Relaxed structures from a DFT study of the gas-phase oxidative addition Ru(dmbd)(CO)2 + HBr → RuH(dmbd)Br(CO)2; dmbd: 2,3-dimethylbutadiene

They can include metastable forms and fragments. Learned potentials proposed many of the starting structures.

A free molecule (1 Br, 8 C, 11 H, 2 O and 1 Ru atoms, singlet), relaxed in ωB97X-D3(BJ):
23
pbc="F F F"
Ru 0.04 1.217 -0.132
Br 0.752 1.275 -2.632
C 1.725 -0.362 0.186
H 2.02 -0.409 -0.864
H 2.511 -0.153 0.917
C 0.496 -0.813 0.638
C 0.238 -1.147 2.085
H 0.924 -0.593 2.742
H -0.794 -0.928 2.387
H 0.413 -2.226 2.232
C -0.568 -0.937 -0.396
C -1.77 -0.311 -0.125
H -2.52 -0.253 -0.92
H -2.105 -0.087 0.886
C -0.33 -1.672 -1.687
H 0.708 -1.603 -2.028
H -0.573 -2.734 -1.51
H -0.975 -1.286 -2.486
C 1.345 2.52 0.269
O 2.147 3.286 0.525
C -1.244 2.538 -0.599
O -2.029 3.315 -0.873
H -0.412 1.363 1.385

The reactants' complex (1 Br, 8 C, 11 H, 2 O and 1 Ru atoms, singlet), relaxed in ωB97X-D3(BJ):
23
pbc="F F F"
Ru -0.127 0.492 1.153
C 1.062 1.493 -0.249
H 2.128 1.643 -0.045
H 0.581 2.398 -0.636
C 0.707 0.202 -0.83
C 1.758 -0.786 -1.268
H 2.695 -0.616 -0.716
H 1.455 -1.831 -1.114
H 1.978 -0.654 -2.341
C -0.691 -0.048 -0.903
C -1.565 0.986 -0.402
H -2.622 0.713 -0.31
H -1.408 2.024 -0.708
C -1.245 -1.381 -1.344
H -0.616 -2.228 -1.035
H -1.321 -1.405 -2.445
H -2.256 -1.531 -0.941
C 1.382 -0.118 2.128
O 2.32 -0.477 2.685
C -0.553 1.962 2.275
O -0.755 2.934 2.849
Br -1.763 -1.254 2.207
H -1.142 -2.519 1.992
